| Crystal | Symmetry | System | Theory | Formation energy [eV] |
|---|---|---|---|---|
| orthorhombic Zn8Mg30Li2O39 | Cmmm, no. 65 | neutral O vacancy (VO), O-rich | r2SCAN | 5.58 |
| orthorhombic SnCdSe2 | Cmc2_1, no. 36 | neutral Cd vacancy (VCd), Cd-rich | r2SCAN | 2.79 |
| cubic Al8La7SrO24 | Pm-3m, no. 221 | neutral O vacancy (VO), O-rich | r2SCAN | 0.50 |
| orthorhombic RuNbB | Pmma, no. 51 | neutral Nb vacancy (VNb), Nb-rich | r2SCAN | 3.07 |
| monoclinic ordered Ga0.5Al0.5Te | Cm, no. 8 | neutral Al vacancy (VAl), Al-rich | r2SCAN+rVV10 | 2.00 |
| tetragonal RhCoMnSb | P4/nmm, no. 129 | neutral Co vacancy (VCo), Co-rich | r2SCAN | -0.07 |
| orthorhombic Ir2Co | Immm, no. 71 | neutral Ir vacancy (VIr), Ir-rich | r2SCAN | 1.85 |
| orthorhombic TiMg4N4 | Cmcm, no. 63 | neutral N vacancy (VN), N-rich | r2SCAN | 4.12 |
| cubic Pd3CaSe4 | Pm-3n, no. 223 | neutral Se vacancy (VSe), Se-rich | r2SCAN | 2.37 |
| monoclinic In3Tl2KSe6 | C2/m, no. 12 | neutral In vacancy (VIn), In-rich | r2SCAN+rVV10 | 3.76 |
| tetragonal Pd4Ni5 | I4/mmm, no. 139 | neutral Ni vacancy (VNi), Ni-rich | r2SCAN | 0.99 |
| monoclinic GaBa3N3 | C2/m, no. 12 | neutral N vacancy (VN), N-rich | r2SCAN | 1.71 |
| rhombohedral Ir5Y2B2 | R-3m, no. 166 | neutral Y vacancy (VY), Y-rich | r2SCAN | 3.87 |
| NbPtAl | P63/mmc | neutral Pt vacancy, Pt-rich | r2SCAN | 2.97 |
| rhombohedral Hg2Ag2Zr15Sb | R-3m, no. 166 | neutral Zr vacancy (VZr), Zr-rich | r2SCAN+rVV10 | 1.94 |
| hexagonal Ti6In2N7 | P6_3/mmc, no. 194 | neutral In vacancy (VIn), In-rich | r2SCAN | 0.43 |
| tetragonal LiSc5Hf2As8O32 | I-42m, no. 121 | neutral O vacancy (VO), O-rich | r2SCAN | 1.76 |
| orthorhombic AlZr4C2 | Cmcm, no. 63 | neutral C vacancy (VC), C-rich | r2SCAN | 2.42 |
| cubic Mg12GeAs3N4 | Im-3m, no. 229 | neutral N vacancy (VN), N-rich | r2SCAN | 2.11 |
| Mg2CdAs2 | P63mc | neutral Mg vacancy, Mg-rich | r2SCAN | 1.44 |
| Bi4Co6O19 | I23 | neutral O vacancy, O-rich | r2SCAN | -0.03 |
| monoclinic ZrHfCa3O7 | P2_1, no. 4 | neutral O vacancy (VO), O-rich | r2SCAN | 6.99 |
| monoclinic Al6Co8Y9Lu | Pm, no. 6 | neutral Y vacancy (VY), Y-rich | r2SCAN | 0.93 |
| rhombohedral Al5Ni2Co2Mn | R-3m, no. 166 | neutral Mn vacancy (VMn), Mn-rich | r2SCAN | 0.26 |